Simulation summary

Within revPBE+D3(BJ)+U, LiCuInGaO4 (space group P3m1) is found to have a computed band-gap energy of 0.7 eV.